Calculated properties

With r2SCAN, we obtain for tetragonal ZnRh9Ti2 (space group P4/mmm) an average Bader volume per Ti atom of 8.8 Å3, an average Bader volume per Rh atom of 15.4 Å3 and an average Bader volume per Zn atom of 10.5 Å3.
With r2SCAN, we obtain for orthorhombic MgRb2HF3 (space group Immm) an average Bader volume per Rb atom of 24.7 Å3, an average Bader volume per Mg atom of 5.0 Å3, an average Bader volume per H atom of 12.1 Å3 and an average Bader volume per F atom of 15.6 Å3.